DFT results

| crystal | symmetry | system | method | remark | workfunction [eV] |
|---|---|---|---|---|---|
| LaPt (110) | Fm-3m | 4.2 Å film | vdW-DF-cx | - | 3.4 |
| MoIr2 | - | (001) film, about 11 Å thick ({0001} on the underlying hexagonal axes), with Rh for the outermost Ir | PBEsol | - | 4.9 |
| PtNi4Cu4 | I4/mmm | (110) surface, 10.7 Å film | r²SCAN | - | 4.9 |
| RuAsSe (001) | P21/c | 8.5 Å film | r²SCAN | doubtful: a missing or small moment may come from starting with too little spin, or none | 4.9 |